DFT results

DFT (r2SCAN) gives a Ti3Cu2Ga(110) slab [P4/mmm] (film 3.9 angstroms in thickness) a surface energy of 1.76 J/m2.
DFT-PBEsol predicts that ScFe4Ga4Al4 [I4/mmm] has an incompressibility of 135 GPa.